Simulation summary

DFT-PBEsol predicts that D022 VPd3 in I4/mmm has a DOS near EF (about ±0.4 eV) of 0.899 states/eV per atom, a spin polarisation of the electronic states near the Fermi level of 12.70 % and a maximum spin magnetic moment on a single atom of 0.289 μB.